Calculated properties

As5Ga4In2P in P3m1, trigonal, Pb on the In site (next to 1 As and 3 P), 25% Pb doping by HSE12s (remark: doubtful: the cell isn't fully relaxed) => theoretical E_LUMO − E_HOMO 0.000 eV, net spin magnetisation per cell 1 Bohr magnetons, maximum site-projected spin moment 0.223 Bohr magnetons
Ge2Lu2O7 in C2/m, monoclinic, neutral Lu monovacancy, supercell of 33 atoms by HISS => theoretical widest band gap in the vicinity of the Fermi level 3.285 eV, theoretical E_LUMO − E_HOMO 0.149 eV, net spin magnetisation per cell 3 Bohr magnetons, maximum site-projected spin moment 0.667 Bohr magnetons
Hf2Ru6B (hafnium ruthenium boride) in Fm-3m, cubic, Cl on the B site, 1/4 substitution by DFT-PBEsol => DOS within ~0.4 eV of EF 0.978 states/eV per atom
VGa3 in I4/mmm, (100) surface, 3.7 Å film by WC (remark: doubtful: it includes the strain energy of another functional's geometry) => specific surface energy 1.61 J/m2
InGa2Al4P7 (indium gallium aluminum phosphide) in Imm2, orthorhombic, neutral In antisite on the P site (site 7 of 7), 28-atom supercell, elemental reference states by DFT-r2SCAN => defect formation enthalpy ΔHf 2.78 eV
CuGa2Te4 (copper gallium telluride), slab model of the (101) surface, thickness ≈ 10 Å, indices referred to the ordered cell, S substituted for the outermost Te by v2-sregTM => DOS within ~0.2 eV of EF 0.601 states/eV per atom
intermetallic RhSn2 in I4/mcm, tetragonal by LAK => DOS within ~0.4 eV of EF 0.377 states/eV per atom
intermetallic Au2Sn3 (10-11) in R-3c, rhombohedral, 11.7 Å thick film by HISS => vacuum work function 4.56 eV